Crystal & Symmetry & Method & Electronic density of states at the Fermi level N(E$_F$) [per eV per atom] \\
\hline
La$_2$MgNiBi & P4/mmm & r2SCAN+rVV10 & 0.50 \\